rVV10 gives TlGa3O4Cl4 (Fmm2) (remark: doubtful: the cell and its end members may not have kept one structure) an energy of mixing from TlOCl and GaOCl in the Pmmn structure of 29.91 meV/atom.